Computed values

At the HSE06 on r2SCAN geometries level, a hydroxyl's H at interstitial H (charge -1; with two electrons trapped on metals) in amorphous In-Ga-Zn oxide (In:Ga:Zn = 5:1:6) (remark: such values missed their lab check, which had only other elements; a learned potential made the glass; most sites may ionize in a larger cell; some sites aren't minima in HSE06; most sites include a lasting rearrangement of the glass; most sites are probably less stable than at charge +1) shows a mean magnitude of the ²H quadrupolar coupling constant C_Q over the 8 sites whose O is bonded to 1 In and 1 Zn of 0.249 MHz and a mean magnitude of the ²H quadrupolar coupling constant C_Q over the 7 sites whose O is bonded to 1 In and 2 Zn of 0.251 MHz.

At the LAK on r2SCAN geometries level, an H on metal at an O vacancy holding two H (charge 0) in amorphous ternary oxide containing indium and gallium in a mole ratio of 1 to 5 (remark: such values missed their lab check, which had only other elements; a learned potential made the glass; some sites include a lasting rearrangement of the glass) shows a mean magnitude of the ²H quadrupolar coupling constant C_Q over 16 sites of 0.072 MHz, a smallest absolute ²H quadrupole coupling constant C_Q among 16 sites of 0.040 MHz, a largest absolute ²H quadrupole coupling constant C_Q among 16 sites of 0.105 MHz, a site-to-site variation in the absolute ²H quadrupole coupling constant C_Q (1σ, 16 sites) of 0.020 MHz, a mean abs(C_Q) of ²H over 5 sites coordinated by 1 Ga of 0.077 MHz and a mean abs(C_Q) of ²H over 7 sites coordinated by 2 Ga of 0.073 MHz.

According to LAK on r2SCAN geometries, a hydroxyl's H at interstitial H (charge -1; with two electrons trapped on metals) in amorphous ternary oxide containing indium and zinc in a mole ratio of 1 to 1 (remark: such values missed their lab check, which had only other elements; a learned potential made the glass; most sites may ionize in a larger cell; some sites aren't minima in HSE06; most sites include a lasting rearrangement of the glass; most sites are probably less stable than at charge +1) has a mean magnitude of the ²H quadrupolar coupling constant C_Q over 30 sites of 0.230 MHz, a smallest absolute ²H quadrupole coupling constant C_Q among 30 sites of 0.127 MHz, a largest absolute ²H quadrupole coupling constant C_Q among 30 sites of 0.291 MHz, a site-to-site variation in the absolute ²H quadrupole coupling constant C_Q (1σ, 30 sites) of 0.052 MHz, a mean magnitude of the nuclear quadrupole coupling constant C_Q of ²H over the 4 sites whose O is bonded to 2 In of 0.232 MHz and a mean magnitude of the ²H quadrupolar coupling constant C_Q over the 8 sites whose O is bonded to 2 In and 1 Zn of 0.215 MHz.

According to LAK on r2SCAN geometries, an H on metal at interstitial H (charge -1) in amorphous ternary oxide containing gallium and zinc in a mole ratio of 1 to 1 (remark: such values missed their lab check, which had only other elements; a learned potential made the glass; some sites aren't minima in HSE06; some sites include a lasting rearrangement of the glass; most sites probably have a lower form) has a mean magnitude of the ²H quadrupolar coupling constant C_Q over 34 sites of 0.066 MHz, a smallest absolute ²H quadrupole coupling constant C_Q among 34 sites of 0.035 MHz, a largest absolute ²H quadrupole coupling constant C_Q among 34 sites of 0.096 MHz, a site-to-site variation in the absolute ²H quadrupole coupling constant C_Q (1σ, 34 sites) of 0.018 MHz, a mean abs(C_Q) of ²H over 3 sites coordinated by 1 Ga of 0.077 MHz and a size of the quadrupole coupling C_Q of ²H, mean over the 9 sites where it's bonded to 1 Ga and 1 Zn of 0.071 MHz.

At the r2SCAN level, an H on metal at an O vacancy holding one H (charge -1; with two electrons trapped on metals) in amorphous In-Ga-Zn oxide (In:Ga:Zn = 2:1:1) (remark: such values missed their lab check, which had only other elements; a learned potential made the glass; most sites may ionize in a larger cell; some sites aren't minima in HSE06; some sites include a lasting rearrangement of the glass; most sites are probably less stable than at charge +1) shows a size of the quadrupole coupling C_Q of ²H, mean over the 5 sites where it's bonded to 1 In and 1 Ga of 0.067 MHz, a size of the quadrupole coupling C_Q of ²H, mean over the 7 sites where it's bonded to 1 In and 1 Zn of 0.059 MHz and a size of the quadrupole coupling C_Q of ²H, mean over the 3 sites where it's bonded to 1 In and 2 Zn of 0.041 MHz.

According to HSE06 on r2SCAN geometries, an H on metal at an O vacancy holding one H (charge +1) in amorphous ternary oxide containing gallium and zinc in a mole ratio of 2 to 1 (remark: such values missed their lab check, which had only other elements; a learned potential made the glass; some sites include a lasting rearrangement of the glass) has a mean magnitude of the ²H quadrupolar coupling constant C_Q over 25 sites of 0.074 MHz, a smallest absolute ²H quadrupole coupling constant C_Q among 25 sites of 0.057 MHz, a largest absolute ²H quadrupole coupling constant C_Q among 25 sites of 0.098 MHz, a site-to-site variation in the absolute ²H quadrupole coupling constant C_Q (1σ, 25 sites) of 0.009 MHz, a mean abs(C_Q) of ²H over 6 sites coordinated by 1 Ga of 0.071 MHz and a mean abs(C_Q) of ²H over 8 sites coordinated by 2 Ga of 0.073 MHz.

According to r2SCAN, an H on metal at an O vacancy holding one H (charge -1; with two electrons trapped on metals) in amorphous InGaZnO_x (In/Ga/Zn molar ratio 1/3/2) (remark: such values missed their lab check, which had only other elements; a learned potential made the glass; some sites may ionize in a larger cell; some sites aren't minima in HSE06; some sites include a lasting rearrangement of the glass; most sites are probably less stable than at charge +1) has a mean magnitude of the ²H quadrupolar coupling constant C_Q over 26 sites of 0.066 MHz, a smallest absolute ²H quadrupole coupling constant C_Q among 26 sites of 0.036 MHz, a largest absolute ²H quadrupole coupling constant C_Q among 26 sites of 0.088 MHz, a site-to-site variation in the absolute ²H quadrupole coupling constant C_Q (1σ, 26 sites) of 0.015 MHz, a mean abs(C_Q) of ²H over 6 sites coordinated by 1 Ga of 0.077 MHz and a size of the quadrupole coupling C_Q of ²H, mean over the 9 sites where it's bonded to 1 Ga and 1 Zn of 0.069 MHz.

According to HSE06 on r2SCAN geometries, an H on metal at interstitial H (charge -1) in amorphous In-Ga oxide (In:Ga = 2:1) (remark: such values missed their lab check, which had only other elements; a learned potential made the glass; some sites aren't minima in HSE06; some sites include a lasting rearrangement of the glass; most sites probably have a lower form) has a mean magnitude of the ²H quadrupolar coupling constant C_Q over 32 sites of 0.060 MHz, a smallest absolute ²H quadrupole coupling constant C_Q among 32 sites of 0.036 MHz, a largest absolute ²H quadrupole coupling constant C_Q among 32 sites of 0.096 MHz, a site-to-site variation in the absolute ²H quadrupole coupling constant C_Q (1σ, 32 sites) of 0.016 MHz, a mean abs(C_Q) of ²H over 3 sites coordinated by 1 Ga of 0.079 MHz and a mean abs(C_Q) of ²H over 4 sites coordinated by 1 In of 0.055 MHz.